Calculated properties

compound, symmetry, case, functional, remark, electron affinity [eV]
InGaS₂, "P3m1, #156", "sheet, 1-layer", HSE06, doubtful, 4.1
SnSb₂Te₄, -, sheet, HSE06, -, 4.2
PbSnSSe, "R3m, #160", "(11-20) slab, 6.4 Å thick", PBE, -, 3.9
BaAg₂SnS₄, "I222, #23", "(001) slab, 4.2 Å thick", PBEsol+D3(BJ), -, 3.7
SrCd₂P₂, "P-3m1, #164", "(0001) slab, 22.0 Å thick", WC, -, 3.7
Bi₂Se₃, "Pnma, #62", "(100) slab, 11.7 Å thick", WC, -, 4.4
In₂SeS, "R3m, #160", "sheet, 2-layer stack", LDA, doubtful, 4.9
KTlCl₂, "P-3m1, #164", "(10-10) slab, 11.2 Å thick", HSE06@PBE, -, 2.2
CaZn2P2, P-3m1, "(11-20) surface, 4.0 Å film", PBEsol, -, 3.0
MgZnSe₂, "R3m, #160", "(11-20) slab, 6.1 Å thick", PBEsol+D3(BJ), -, 3.6
WMoSe₄, "C2/m, #12", "sheet, 2-layer stack", LDA, -, 4.2
ilmenite-type LiTaO₃, -, "(11-20) slab, 10.5 Å thick", HSE06@PBE, -, 2.4
PtSe₂, -, sheet, PBE, -, 4.3
YScInN₃, "Imm2, #44", "(010) slab, 7.1 Å thick", r2SCAN, -, 2.3
In₂GaP₃, "I-4m2, #119", "(100) slab, 6.1 Å thick", PBEsol, -, 4.8
Sb2SSeTe, Pm, "sheet, 1 layer", PBEsol+D3(BJ), doubtful, 4.4
KSbO₂, "C2/c, #15", "(001) slab, 11.5 Å thick", LAK, -, 2.3
SiGeO₄, "P-42₁m, #113", "(100) slab, 4.4 Å thick", HSE06@PBE, -, 3.6
Sn₃PbO₄, -, "point defect V(Sn)⁰ (site 2 of 2) in a sheet, supercell size: 32 atoms", HSE06@PBE, doubtful, 4.2
CuGaS2, Pmn21, "(100) surface, 3.8 Å film", PBE, -, 4.1
NaYbS2, R-3m, "(11-20) surface, 3.9 Å film", PBEsol, 4f levels left out, 2.7
Sc4Se3Te3, -, "neutral Se vacancy (6-fold site) in a sheet, 20-atom cell", HSE06, -, 4.4
CSi₃, "P3m1, #156", "(11-20) slab, 6.7 Å thick", r2SCAN, -, 4.5
K₅Cl₄Br, "R-3m, #166", "(11-20) slab, 9.1 Å thick", PBEsol, -, 1.6